{"compound": "V_O with NH added, near the amorphous HfO2/amorphous In2O3 interface", "system": "1.0 Å into the amorphous HfO2 from interface 1", "method": "r2SCAN", "remark": "one site in one model; a metastable level in HSE06; the passivant doesn't stay bonded at the defect; its depth differs with its charge; the same calculation in HSE06 missed its lab check", "transition level above valence band of amorphous In2O3 (+3/+2) [eV]": 0.83}